Simulation summary

crystal; symmetry; functional; calculated VBM–CBM gap [eV]
Ni3Ir7 intermetallic; C2/m, monoclinic; r2SCAN; 0.00
Nb3Se3S; P63/m; HSE06; 0.00
Cs2NpO10S2; P2_1/c, monoclinic; r²SCAN+U; 1.99
magnesium vanadium oxide (Mg3VO4); Cmmm, orthorhombic; GW (G0W0 from r²SCAN); 3.41
bismuth tin telluride (Bi2SnTe4); Cmcm, orthorhombic; r²SCAN+rVV10; 0.44
CuPuF6; P-1; r2SCAN; 0.80
WAcO4F; C2/m, monoclinic; HSE06; 6.17
Rb3Pb2NpSe6; C2/m; r²SCAN+rVV10; 0.00